Calculations on lead at the silicon position (site 2 of 4) in RuSi₄P₄ [P1] (1/16 substitution) with LDA (remark: doubtful: it includes the strain energy of another functional's geometry) yield a substitution energy of 1.78 eV.